SiO2(101) (α-cristobalite, 4.9 single silanols/nm²), band of the O-H stretch of hydrogen-bonded OH bonded to Si (the lower in wavenumber of 2 such; one mode per cell) at the reacting site before the step O-Ru(C5H5)(CO)2* + H2O → O-Ru(OH)(CO)2* + CpH (earlier: RuCpEt(CO)2 binds at O-H and loses Et as C2H6), cell area 1.6 nm² by r2SCAN+rVV10 -> mean bond distance of the stretching bonds 0.980 angstrom, longitudinal Cartesian force constant between the bonded atoms 42.2 eV/Å², H-bond contact distance between H and O 2.02 angstrom